Simulation summary

- MgTaNbO6 (space group P-421m), -2.4% uniaxial strain along [001], other dimensions held: r²SCAN lowest optical-branch frequency at the BZ center (negative for an imaginary mode) -52.36 cm^-1, average high-frequency dielectric constant 5.005, orientationally averaged refractive index in the long-wavelength limit 2.237, birefringence (n_e − n_o) 0.093